First-principles data

We ran HSE06 on the (100) surface of K2Sn2O3 (space group I213) (ending in half a plane of K4O2 over O, from the bulk band edges) (remark: The ionisation energy lies outside the usual range, so it may be wrong) and found that its electron affinity is -0.44 eV.